Calculated properties

HfO$_2$/Ge(001) stack, Ge dangling bond (backed by two Ge and one O) with added Cl (charge 0; 0.1 Å into the amorphous HfO2 from the interface; nearest its centre are Cl at 1.1 Å, Ge at 1.1 Å and O at 2.2 Å) in a stack; PBEsol on HSE06 geometries (remark: atoms' shifts narrowly missed their lab check; one small model of the interface); defect-induced initial-state Ge 2p core-level shift for one atom 4.0 Å from the defect center -0.04 eV; defect-induced initial-state O 1s core-level shift for one atom 4.3 Å from the defect center 0.01 eV; defect-induced initial-state Hf 4f core-level shift for one atom 4.3 Å from the defect center -0.03 eV; defect-induced initial-state O 1s core-level shift for one atom 4.4 Å from the defect center -0.01 eV; defect-induced initial-state Ge 2p core-level shift for one atom 4.5 Å from the defect center 0.00 eV; defect-induced initial-state Ge 2p core-level shift for one atom 4.6 Å from the defect center 0.03 eV